First-principles data

Q: What does r2SCAN meta-GGA give for the (116) surface of Pd5GaAl2 in I4/mmm?
A: The surface energy per unit area is 1.38 J/m^2.

Task: estimate the r2SCAN meta-GGA result for the (101) surface of Mg2Ge2As3P in C2.
Answer: surface energy per unit area 0.73 J/m^2

Task: estimate the r2SCAN meta-GGA result for B2 AuY (111).
Answer: surface energy per unit area 1.16 J/m^2

Q: What does DFT-LDA give for antiperovskite CdNi$_{3}$N (310) (no spin)?
A: The surface energy per unit area is 1.93 J/m^2.